DFT results

formula & case & functional & remark & result \\
\hline
Pt(111) (clean surface) & Co atom (in C6H5CoO; bonded to 6 C, and to 2 Pt of the surface) of the adsorbed product of the step CoCp(CO)2 → Co(C5H5)(CO)* + CO*, coverage 0.94 per nm² & RPBE ΔSCF on r2SCAN+rVV10 geometries & not checked against measurements; not fully relaxed in its magnetic state; the product may have lower forms; less sure for a transition metal in a compound & core-level Co 2p3/2 binding-energy shift (relative to Co bonded to 7 C in gaseous CoCp(CO)2, after adding the adsorbate-free surface's work function) -2.18 eV \\
Co(0001) (clean surface) & surface Co atom (bonded to H and 9 Co; level with the adsorbate-free surface's top heavy atom; one of 6 alike) beside the adsorbed product of the step SiH2* → SiH* + H* (earlier: SiH4 dissociates at its bond to H, then the fragment gives H to the face), coverage 1.19 per nm² & r2SCAN ΔSCF on r2SCAN+rVV10 geometries & its lab check passed, but had no case like this; the product may have lower forms; about the mean of a spin-split line & E_B(Co 2p3/2) − E_B(substrate Co 2p3/2) -0.01 eV; initial-state contribution to the substrate-referenced cobalt 2p3/2 binding-energy shift -0.02 eV; final-state contribution to the Co 2p3/2 core-level shift relative to the substrate peak 0.01 eV \\
hydroxylated (1̄11) surface of monoclinic HfO₂ with 2.3 terminal and 2.3 bridging OH groups per nm² & Co atom (in C2CoNO3; bonded to N and 2 C, and to O of the surface) of the adsorbed product of the step Co(CO)3(NO) → Co(CO)2(NO)* + CO, coverage 0.76 per nm² & r2SCAN ΔSCF on r2SCAN+rVV10 geometries & not checked against measurements; the product may have lower forms; less sure, as electrons probably drifted into a level that the hole pulls down; less sure for a transition metal in a compound & Co 2p3/2 CLS (ref. Co bonded to N and 3 C in Co(CO)₃(NO) gas) -1.98 eV; cobalt 2p3/2 shift, final-state (screening) part, relative to Co bonded to N and 3 C in gaseous Co(CO)₃(NO) -1.09 eV \\
H-terminated Si(100)-(2×1) (one H per dimer atom) & Co atom (in C2HCoO2; bonded to H and 2 C, and to 3 Si of the surface) of the adsorbed product of the step Si-H* + CoCp(CO)2 → Si-Co(CO)2* + CpH, coverage 0.85 per nm² & PBEsol ΔSCF on r2SCAN+rVV10 geometries & not checked against measurements; the product may have lower forms; less sure for a transition metal in a compound & core-level Co 2p3/2 binding-energy shift relative to Co bonded to 7 C in gaseous CoCp(CO)2 -2.29 eV \\